ZrScRu2Co4C2 (space group I4/mmm) | MS0 | DOS near E_F (about ±0.4 eV) 0.356 states/eV per atom | spin polarization around the Fermi energy 41.88 % | max. atomic spin moment m_s 1.041 Bohr magnetons
monoclinic Al3AsTe2 (space group C2/m) | HSE | DOS near E_F (about ±0.4 eV) 0.234 states/eV per atom
rhombohedral Ba3Pt2AuAs3 (space group R32) | OFR2 | DOS near E_F (about ±0.4 eV) 0.445 states/eV per atom
orthorhombic Ba2PtZnSb2 (space group Amm2) | GGA-PBEsol | DOS near E_F (about ±0.4 eV) 0.507 states/eV per atom | highest Gamma-point phonon wavenumber of the calculated cell 182.5 1/cm
orthorhombic Ta5W (space group Cmmm) | LDA | DOS near E_F (about ±0.4 eV) 1.125 states/eV per atom
orthorhombic CrPd2 (space group Fmmm) | PBEsol+SOC | DOS near E_F (about ±0.4 eV) 0.936 states/eV per atom | max. atomic spin moment m_s 2.663 Bohr magnetons | largest absolute orbital contribution to an atom's magnetic moment 0.004 Bohr magnetons
trigonal C5Ge4Si3 (space group P3m1) | OFR2 | DOS near E_F (about ±0.4 eV) 0.157 states/eV per atom
tetragonal W2GeSi3 (space group P4/nmm) | AM05 | DOS near E_F (about ±0.4 eV) 0.160 states/eV per atom
tetragonal CaMgSn (space group P4/nmm) | GGA-PBEsol | DOS near E_F (about ±0.4 eV) 0.240 states/eV per atom
orthorhombic Co3MoN4 (space group Pmn21) | r²SCAN+rVV10 | DOS near E_F (about ±0.4 eV) 0.549 states/eV per atom
orthorhombic TiV3Rh2Pt2 (space group Fmmm) | HSE | DOS near E_F (about ±0.4 eV) 0.702 states/eV per atom | highest Gamma-point phonon wavenumber of the calculated cell 305.1 1/cm | ΔE_mix vs. P4/mmm V2RhPt and P4/mmm Ti2RhPt 20.75 meV/atom
tetragonal Y6Zn2Al3In (space group I4mm) | GGA-PBEsol | DOS near E_F (about ±0.4 eV) 0.576 states/eV per atom | Hill-averaged shear modulus G_H 39.79 GPa | Young's modulus (Voigt–Reuss–Hill average) 99.91 GPa | highest Gamma-point phonon wavenumber of the calculated cell 265.2 1/cm | ΔE_mix vs. P4/mmm Y3ZnAl2 and P4/mmm Y3ZnIn2 5.468 meV/atom | Poisson's ratio (Hill) 0.255